Computed values

Compound & Space group & Method & Result \\
\hline
RbK2Tl3I6 & No. 12 & r2SCAN & mean separation ⟨d⟩ between rubidium and its 6 closest neighbors 3.641 angstrom; mean separation ⟨d⟩ between potassium and its 6 closest neighbors 3.556 angstrom \\
Rb4AuBr2Cl & No. 10 & r2SCAN & mean separation ⟨d⟩ between rubidium and its 6 closest neighbors 3.430 angstrom \\